Crystal, Space group, measured, Functional, Remark, Incompressibility [GPa]
WSn₂, No. 140, -, PET-OMAD-S (machine-learned potential), -, 131
ZnAlSbTe, No. 160, -, PET-OMAD-S+D3(BJ) (machine-learned potential), -, 54
LaAu₄Sb, No. 216, -, PET-OMat-S (machine-learned potential), -, 95
Pt₆AuMn, No. 225, -, PET-OMat-S (machine-learned potential), not the ground state, 179
Al₄BAs₃Sb₂, No. 160, -, GGA-PBEsol, -, 66
cubic CaGeO₃ perovskite, -, "CaGeO3 (GdFeO3-type perovskite, Pnma): bulk modulus = 194 GPa (isothermal, from high-pressure compression)", AFQMC, -, 213
SrMg₆In₂, No. 123, -, PET-OMat-S (machine-learned potential), -, 33
Ru₃Al₂Sn, No. 164, -, HSE06 hybrid DFT, -, 222
Ta8Ag, I4/mmm, -, EAM (force field), -, 171
Ta₂W₂Nb, No. 107, -, PET-OMAD-S (machine-learned potential), -, 208
ordered In₀.₄Ga₀.₄Al₀.₂Sb, No. 119, -, GGA-PBEsol, -, 48
TaV2N3, P4/mmm, -, r2SCAN meta-GGA, -, 287
Mg₃AuZn₂, No. 123, -, PET-MAD-S 1.6 (machine-learned potential), -, 62
CaAu₄P₂, No. 166, -, GGA-PBEsol, -, 91
Ga7NAs6, I-4m2, -, PET-OMAD-S (machine-learned potential), -, 73
Ba₂ZrSnN₄, No. 82, -, GGA-PBEsol, -, 82
NiZnAl, Pmmm, -, GGA-PBEsol, -, 119
MgLu₂Ag, No. 225, -, PET-OMat-S (machine-learned potential), -, 55
CsKMg2Sb2, P4mm, -, PET-OMat-S+D3(BJ) (machine-learned potential), -, 21
MgNi2Ga, P4/mmm, -, SevenNet-l3i5 (machine-learned potential), -, 110
Ta₂Pd₃RhAl₂, No. 107, -, GGA-PBEsol, -, 211
Pt₄Ag₆LiAu, No. 139, -, GGA-PBEsol, -, 154
Ag₂ZnGa, No. 65, -, BEEF-vdW, -, 62
CuCdAlS₃, No. 8, -, GGA-PBEsol, -, 78
ordered AlSb₀.₂₅As₀.₇₅, No. 4, -, PET-OMAD-S+D3(BJ) (machine-learned potential), -, 66
WRuRhPt, Pmmm, -, GGA-PBEsol, -, 331
Ru₂RhNiAl₄, No. 25, -, MACE-MPA-0 (machine-learned potential), -, 190
Ta₄Mo₅, No. 164, -, GGA-PBEsol, -, 250
Pb₃CdTe₄, No. 12, -, GFN1-xTB (tight binding), -, 73
SrZrNi₂, No. 123, -, HSE06 hybrid DFT, -, 72
FrCsAgGaF6, F-43m, -, PET-MAD-S 1.6 (machine-learned potential), -, 48
Nb₅Zn, No. 65, -, GGA-PBEsol, -, 174